PaN (Fm-3m) by PBEsol → DOS within ~0.4 eV of EF 0.845 states/eV per atom
ordered PbGe2.5Si2.5 (P3m1), Bi dopant on a Pb site (Bi_Pb) (site 2 of 2), 1 in 6 by revPBE+D3(BJ) → DOS within ~0.4 eV of EF 0.162 states/eV per atom
GeSiW (Cm) by PBE → DOS within ~0.4 eV of EF 0.215 states/eV per atom
Si4TaTi (F222) by r²SCAN → DOS within ~0.4 eV of EF 0.258 states/eV per atom
D019 Ni3Sn by PBE → DOS within ~0.4 eV of EF 0.761 states/eV per atom
Al3Ni2 (R-3m), Cu substituting for Ni, 12.5% Cu by PBEsol → DOS within ~0.4 eV of EF 0.612 states/eV per atom
IrTh (Cmcm), Cd dopant on an Ir site (Cd_Ir), 1 in 12 by r²SCAN (remark: doubtful: the average over energy may be far from the value at the Fermi level itself, and can even change the other way) → DOS within ~0.4 eV of EF 0.579 states/eV per atom
A15 GaNb3 by r2SCAN+rVV10 → DOS within ~0.4 eV of EF 1.202 states/eV per atom
Fe3Co2Ni (P2/m) by PBEsol → DOS within ~0.4 eV of EF 0.979 states/eV per atom, spin polarization near the Fermi level -58.22 %, highest spin moment of any atom 2.630 μ_B
Ge7C (Cm) by LDA → DOS within ~0.4 eV of EF 0.101 states/eV per atom
Hf2CN (P2/m) by LDA → DOS within ~0.4 eV of EF 0.227 states/eV per atom
hexagonal BaVS3 (P63/mmc) by PBE → DOS within ~0.4 eV of EF 0.561 states/eV per atom, spin polarization near the Fermi level 69.85 %, highest spin moment of any atom 0.858 μ_B
Nb2S3Se (P3m1), neutral Se vacancy (site 2 of 2), 36-atom cell by PBE+D3(BJ) (remark: doubtful) → DOS within ~0.4 eV of EF 0.645 states/eV per atom
TiSi (Cmmm), neutral H interstitial, 32-atom cell by r²SCAN → DOS within ~0.4 eV of EF 0.519 states/eV per atom
NiSi (Pmmn), under +0.75% of biaxial strain in the (001) plane by LDA (VWN) → DOS within ~0.4 eV of EF 0.293 states/eV per atom
2H-S2Ta, N dopant on a S site (N_S), 1 in 16 by PBE+D3(BJ) (remark: doubtful) → DOS within ~0.4 eV of EF 0.613 states/eV per atom
InLiO (P4/mmm), under -1.5% of biaxial strain in the (001) plane (on the ordered crystal's own axes) by PBEsol → DOS within ~0.4 eV of EF 0.164 states/eV per atom
ordered Sn0.375Ge0.625 (Pm), Sb dopant on a Sn site (Sb_Sn) (site 6 of 6), 8.33% Sb by r²SCAN → DOS within ~0.4 eV of EF 0.156 states/eV per atom
diamond-cubic Ge (Fd-3m) by WC → DOS within ~0.4 eV of EF 0.043 states/eV per atom
NbMoSSe3 (P3m1), neutral S vacancy, 24-atom cell by PBEsol (remark: doubtful) → DOS within ~0.4 eV of EF 0.283 states/eV per atom
CuLiS8Zr4 (I-4m2), neutral vacant S site (Va_S) (next to 1 Cu and 3 Zr), 28-atom cell by PBE (remark: doubtful: the average over energy may be far from the value at the Fermi level itself, and can even change the other way) → DOS within ~0.4 eV of EF 0.447 states/eV per atom
B4ThTi (Cmmm), C dopant on a B site (C_B) (site 2 of 3), 6.25% C by PBEsol → DOS within ~0.4 eV of EF 0.281 states/eV per atom
PtRhRu2 (Pmm2), Au dopant on a Ru site (Au_Ru) (next to 2 Pt, 4 Rh and 6 Ru), 12.5% Au by PBE → DOS within ~0.4 eV of EF 1.258 states/eV per atom
MoNTi (I-4m2), C dopant on a N site (C_N) (next to 2 Mo and 4 Ti), under +0.8% of biaxial strain in the (001) plane, 25% C by RPBE → DOS within ~0.4 eV of EF 0.695 states/eV per atom
fcc Pd by PBE (remark: doubtful) → DOS within ~0.4 eV of EF 1.677 states/eV per atom
AuInSb2 (R3m), Mg dopant on an In site (Mg_In), 1 in 7 by PBE → DOS within ~0.4 eV of EF 0.654 states/eV per atom
Ga2NAs (Pmc21) by PBE → DOS within ~0.4 eV of EF 0.056 states/eV per atom
ordered Ta0.5Nb0.5WSe4 (Pmm2), neutral O interstitial (O_i), 24-atom cell by PBE+D3(BJ) → DOS within ~0.4 eV of EF 0.245 states/eV per atom
Pb2GeSn (R3m), Sb substituting for Ge, 25% Sb by PBEsol → DOS within ~0.4 eV of EF 0.269 states/eV per atom
MoReS6W, two-dimensional (2D) nanosheet by RPBE (remark: doubtful) → DOS within ~0.4 eV of EF 0.462 states/eV per atom
GeSi3C3Sn (P3m1), neutral Ge-on-Si antisite (site 3 of 3), 32-atom cell by PBEsol → DOS within ~0.4 eV of EF 0.132 states/eV per atom
ordered PtSSe0.5Te0.5 (Pm) by vdW-DF-C09 → DOS within ~0.4 eV of EF 0.258 states/eV per atom